Calculations on the (100) surface of PdAg5 (Cmmm) (6.1 Å film) with vdW-DF2 yield a vacuum work function of 4.90 eV.
Calculations on MnFe2Co2 (P3m1) with PBEsol yield a cell length a of 2.437 angstrom and a c-axis lattice parameter of 19.42 angstrom.
With PBEsol, we obtain for a neutral Sb interstitial (Sb_i) in Ga6PAs2Sb3 (Cm) (periodic cell with 36 atoms) a computed energy gap between occupied and unoccupied states of 0.000 eV.
With N12-SX, we obtain for Br substituting for Cl (18-fold site) in Ba7F12Cl2 (P-6) (1 in 4) a computed largest energy gap near the Fermi level of 7.361 eV and a computed energy gap between occupied and unoccupied states of 7.361 eV.
Calculations on Co2NiTe6 (P-31m) with vdW-DF (remark: doubtful: the k-mesh, or the interpolation on it, may be too coarse) yield a density of states N(E) averaged over approximately EF ± 0.2 eV of 0.523 states/eV per atom.
Calculations on CdMg3Na2Cs2Sb4 (Cm) with PBEsol yield a computed band gap Eg of 0.54 eV.
Calculations on Bi replacing Te (Bi_Te) (site 5 of 6) in Mo3WS2Te6 (P3m1) (substitution level 1/18) with MS1 (remark: doubtful: it includes the strain energy of another functional's geometry) yield a substitution energy E_sub of 1.14 eV.
With SOGGA11, we obtain for a neutral vacant Br site (Va_Br) (site 2 of 2) in K2CsBr3 (Immm) (periodic cell with 30 atoms) (remark: doubtful: the moment doesn't fit the electron count, so bands are partly filled on this k-mesh) a net magnetic moment of the simulation cell (spin only) of 0.748 Bohr magnetons and a maximum atom-resolved spin moment of 0.010 Bohr magnetons.